Calculated properties

formula  space group  case  method  remark  surface energy γ [J m⁻²]
CuSr2O4(0 0 1) slab  I4/mmm, #139  12.1 Å thin film  r2SCAN  doubtful: it includes the strain energy of another functional's geometry  0.6
AlIn2Sb3(11-20) slab  P3m1, #156  9.1 Å thin film  PBEsol  -  0.5
InAu3(1 0 0) slab  I4/mmm, #139  8.3 Å thin film  PBEsol  -  1.0
Al2NiCo(1 1 0) slab  P4/mmm, #123  4.0 Å thin film  PBEsol  -  2.2
NbSiC2(11-20) slab  R3m, #160  8.0 Å thin film  r2SCAN  -  1.8
LiH  Fm-3m  (110) surface, 9.8 Å film  PBE+D4  -  0.9
RhRu2(0 0 1) slab  C2/c, #15  10.6 Å thin film  r2SCAN  doubtful: it includes the strain energy of another functional's geometry  2.6
magnesium germanium nitride(11-20) slab  P3m1, #156  6.5 Å thin film  PBE+D3(BJ)  doubtful: it includes the strain energy of another functional's geometry  1.5